compound & theory & remark & p-type barrier height [eV] \\
\hline
WSi$_{2}$(110)/1L BiOCl & r²SCAN+rVV10 with HSE06 band edges & the sheet didn't stay whole; this method failed a lab check: a barrier's change between two contacts, against spectra & 3.98 \\
LaMn on amorphous SiO2 & r²SCAN with HSE06 band edges & a learned potential made the glass; doubtful & 6.08 \\